Calculated properties

chromium vanadium molybdenum oxide (CrVMo2O6) in R3 was studied in r²SCAN+U, where its density equals 5.92 g/cc.
Within r²SCAN+U+rVV10, manganese niobium chloride (MnNbCl6) in C2/c (remark: the magnetic order is undecided) is found to have a max. atomic moment of 4.44 μ_B, a spontaneous magnetization of 0.23 T and a ferromagnetic stabilization energy relative to the lowest competing magnetic order of -3 meV per magnetic atom.
Within DFT (PBE), Cr3Ir3SiP2 in Amm2 is found to have a density of 11.03 g/cc, a cohesive energy of 5.57 eV per atom and a density of states at the Fermi level of 0.40 per eV per atom.
Within hybrid DFT (HSE06), Cs2Cd7Te8 in P1 is found to have a calculated E_g (direct) of 1.81 eV.
Within PET-OMat, harmonic, on a structure that the potential relaxed and DFT didn't, SrCoTe2O6 in P21 is found to have a MLIP-predicted lowest ω_opt(Γ) (< 0 if imaginary) of 67 1/cm, a highest zone-centre mode wavenumber from an ML force field neglecting LO/TO splitting of 703 1/cm, a minimum phonon frequency over cell-doubling q-points with a machine-learned interatomic potential (negative values denote imaginary frequencies) of 24 1/cm, a frequency of the most unstable phonon mode with a machine-learned interatomic potential (negative, or 0 if all modes are stable) of 0 1/cm, a maximum phonon frequency (machine-learning potential) of 714 1/cm and an average phonon frequency from a machine-learning interatomic potential of 288 1/cm.
Within DFT (r2SCAN), AlTaO4 in I41/a is found to have a B_0 of 257 GPa.
pyrochlore TlTaO3 was studied in DFT (PBE), where its density equals 9.24 g/cc, its signed distance to the hull of all other phases (positive above) equals -60 meV atom⁻¹ and its cohesive energy equals 6.16 eV per atom.
Within DFT (r2SCAN), intermetallic Ca2LaAg2 in P4/mbm is found to have a magnetic moment per atom of 0.0 μB/atom.
intermetallic Ra2ZnBi2 in Ibam was studied in r²SCAN+rVV10, where its density equals 7.80 g/cc, its signed distance to the hull of all other phases (positive above) equals -39 meV atom⁻¹ and its cohesive energy equals 2.86 eV per atom.
rhenium(IV) chloride in Pm-3m was studied in DFT (r2SCAN), where its max. atomic moment equals 1.29 μ_B, its spontaneous magnetization equals 0.00 T, its magnitude of the spin polarisation P at the Fermi energy equals 0.0 % and its ferromagnetic stabilization energy relative to the lowest competing magnetic order equals -133.8 meV per magnetic atom.
MnNi6Ge4Si2 in P6/mmm was studied in DFT (PBE), where its max. atomic moment equals 3.34 μ_B, its spontaneous magnetization equals 0.00 T, its magnitude of the spin polarisation P at the Fermi energy equals 0.0 % and its ferromagnetic stabilization energy relative to the lowest competing magnetic order equals -78 meV per magnetic atom.
intermetallic LaNiGa2 in Cmmm was studied in DFT (r2SCAN), where its magnetic moment per atom equals 0.0 μB/atom.